crystal & theory & remark & hole barrier from the film into the substrate [eV] & electron barrier from the substrate into the film [eV] \\
\hline
Pnma YCuS2(100) on Fd-3m Si(111), fit 4 & r2SCAN+rVV10 with HSE06 band edges & - & -1.41 & 0.127 \\
tetragonal AlGaAs$_{2}$(100) [zincblende (110)] on top of orthorhombic Na$_{3}$AgO$_{2}$(110), lattice match 2 & r2SCAN+rVV10 with HSE06 band edges & - & 0.302 & -0.243 \\
monoclinic PrNbO$_{4}$(22$\bar{1}$) on top of cubic Si(111) & r2SCAN+rVV10 with HSE06 band edges & 4f levels left out & -4.03 & 0.0905 \\
cubic La$_{2}$Hf$_{2}$O$_{7}$(110) on top of tetragonal Cu$_{2}$HgGeS$_{4}$(110) & r2SCAN+rVV10 with HSE06 band edges & - & -1.83 & 2.99 \\
tetragonal AlInP$_{2}$(100) [zincblende (110)] on top of monoclinic MgMoO$_{4}$(110) & r2SCAN+rVV10 with HSE06 band edges & - & 3.66 & 0.734 \\
trigonal SnS$_{2}$(0001) on top of rhombohedral InF$_{3}$(0001) & r2SCAN+rVV10 with HSE06 band edges & - & 3.41 & -0.744 \\
P63/mmc SrCuAs(10-12) on P-4m2 AlInAs2(100) [zincblende (110)] & r2SCAN+rVV10 with HSE06 band edges & - & 0.816 & -0.0572 \\
trigonal GaPO$_{4}$(10$\bar{1}$2) on top of orthorhombic BeSiN$_{2}$(010) & r2SCAN+rVV10 with HSE06 band edges & - & -1.59 & -1.37 \\
P-3m1 La2O2S(01-11) on P4/nmm NdSF(001) & r2SCAN+rVV10 with HSE06 band edges & 4f levels left out & -0.360 & 1.67 \\
orthorhombic InGaN$_{2}$(010) [wurtzite (10-10)] on top of rhombohedral CaPdF$_{6}$(01$\bar{1}$2) & r2SCAN+rVV10 with HSE06 band edges & - & 2.60 & -0.239 \\
trigonal Ge$_{2}$As$_{2}$Te$_{5}$(0001) on top of monoclinic InTaO$_{4}$(010) & r2SCAN+rVV10 with HSE06 band edges & - & 2.67 & -2.24 \\
hexagonal CdSe(0001)A on top of trigonal CaMg$_{2}$As$_{2}$(0001) & r2SCAN+rVV10 with HSE06 band edges & - & -1.01 & -1.40 \\